Computed values

tetragonal CuPt₄ (No. 139) by PET-OMat-S (machine-learned potential) => B_0 214 GPa